Computed values

| Compound | Symmetry | Case | Theory | Remark | Result |
|---|---|---|---|---|---|
| 3C-CSi | F-43m, #216 | vacancy–N complex (V_Si–N_C), 3C polytype, charge 0, spin 3/2, about C3v symmetry, nucleus: C with 4 Si at 1.88 to 1.90 Å, 2.91 Å from the atom with the most spin, mean of 3 alike | PBEsol on HSE06 geometries | a state with opposed spins is lower; not HSE06's ground state | isotropic ¹³C hyperfine coupling a 5.32 MHz; axial ¹³C hyperfine coupling b (A∥ = a + 2b) 1.82 MHz; net spin on the atom (in its Voronoi cell) 0.050 electrons |
| cubic diamond (C) | - | C–C complex (C_i–C_i), charge -1, spin 1/2, about C1 symmetry, nucleus: C with 4 C at 1.49 to 1.58 Å, 4.11 Å from the atom with the most spin | HSE | - | isotropic ¹³C hyperfine coupling a 51.3 MHz; axial ¹³C hyperfine coupling b (A∥ = a + 2b) 4.00 MHz; net spin on the atom (in its Voronoi cell) 0.038 electrons; net s spin on the atom (in its PAW sphere) 0.007 electrons; net p spin on the atom (in its PAW sphere) 0.022 electrons |